DFT results

When ordered CaIn1.5Ga0.5B2O7 [#146] is calculated with SevenNet-0 (machine-learned potential) (remark: without LO-TO splitting), the highest zone-center phonon frequency is 1212 cm-1.